With GGA-PBEsol, we obtain for CdTaVO6 (space group Cm) (remark: doubtful: the cell and its end members may not have kept one structure) an alloy formation enthalpy from the C2/m parent compounds CdV2O6 and CdTa2O6 of 13.58 meV atom⁻¹.